Simulation summary

Calculations on IrAl5 (space group I4/mcm) with r2SCAN yield a mass per unit volume of 5.45 g/cm3, a decomposition energy ΔEd (compound minus competing phases) of 10 meV/atom, a cohesive energy of 4.67 eV/atom and a total DOS at the Fermi energy of 0.26 per eV per atom.
Calculations on CaCu2V2O8 (space group P21/c) with r2SCAN+U yield a mass per unit volume of 3.89 g/cm3 and a decomposition energy ΔEd (compound minus competing phases) of 17 meV/atom.